Simulation summary

## dicobalt hexacarbonyl tert-butylacetylene adsorbed on bare Cu(111), 0.67 intact molecules per nm²
vdW-DF2 results
remark: partly dissociated, with a bond stretched by over 18%
shortest bond from adsorbate C to surface Cu: 2.02 Å